Calculated properties

- YAG (Y3Al5O12) [Ia-3d], Re on Y's site: DFT-r2SCAN (remark: this charge state isn't settled) Bader charge on Re for defect charge state q = +1 2.14 e, Bader charge on Re for defect charge state q = 0 1.71 e
- rhombohedral YOF, Re atom occupying an Y lattice site: DFT-r2SCAN Bader charge on Re for defect charge state q = +4 3.12 e, Bader charge on Re for defect charge state q = +3 2.85 e, Bader charge on Re for defect charge state q = +2 2.54 e, Bader charge on Re for defect charge state q = -1 1.24 e, Bader charge on Re for defect charge state q = -2 0.78 e, Bader charge on Re for defect charge state q = -3 0.41 e